Computed values

DFT (PBE) gives cobalt manganese tungsten phosphide (Co<sub>4</sub>Mn<sub>3</sub>WP<sub>4</sub>) (Pm) a magnetization M of 0.84 Bohr magnetons per atom.

DFT (PBEsol) gives the (0001) surface of ilmenite NiTiO3 (R-3) (4.5 Å film) (remark: not the ground state) a calculated band gap E<sub>g</sub> of 0.00 eV.

DFT (PBE) gives In substituting for Si in a sheet of GeCr2SiSe6 (1 in 4) a total magnetic moment per cell of 23 Bohr magnetons and a highest spin moment of any atom of 2.845 Bohr magnetons.

DFT (PBEsol) gives neutral V<sub>Cu</sub> (site 1 of 2) in 4H-copper (36-atom host supercell) an average outward displacement of the defect's nearest neighbors of -0.025 angstrom and a greatest distance moved by any host atom of 0.029 angstrom.

hybrid DFT (HSE06) gives the (010) surface plane of strontium palladium oxide (Sr<sub>2</sub>PdO<sub>3</sub>) (Immm) (4.0 Å thick film) a conduction band minimum below the vacuum level of 2.15 eV.

EAM (force field) gives L10 AuAg(110) surface (P4/mmm) (4.1 Å thick film) an E<sub>surf</sub> of 1.05 J/m².

PW91 gives In substituting for Si in 3C-SiC (F-43m) (1 in 16) a calculated largest gap near E<sub>F</sub> of 1.370 eV and a calculated E<sub>gap</sub> (HOMO-LUMO) of 0.000 eV. Experimentally, undoped SiC (3C, F-43m) has a band gap of 2.39 eV (298 K).

DFT (r2SCAN) predicts that the (001) surface plane of Ag-Cu-Sn compound AgCuSn (I4/mmm) (13.3 Å thick film) has a workfunction of 4.56 eV.

DFT (PBEsol) gives a neutral Ge vacancy (site 1 of 2) in HfSnGe2Si2N8 (P1) (28-atom cell) a total magnetic moment per cell of 2 Bohr magnetons and a highest spin moment of any atom of 0.386 Bohr magnetons.

PBEsol+D3 predicts that a neutral Al-on-Sb antisite (next to 1 Al and 3 Ga) in Ga2AlPSb2 (P3m1) (24-atom cell) has an electronic DOS in a window of about ±0.4 eV centered on the Fermi energy of 0.203 states/eV per atom.

DFT (PBE) gives Na3As-type sodium antimonide(0001) surface (4.7 Å thick film) a calculated minimum direct band gap of 0.649 eV. Experiment gives Na3Sb (hexagonal, P63/mmc) a band gap of 1.1 eV (n-type photocathode).

DFT (PBEsol) predicts that zinc-blende cadmium telluride has a bulk elastic modulus of 41 GPa. Experiment gives CdTe (F-43m) a bulk modulus of 42.1 GPa.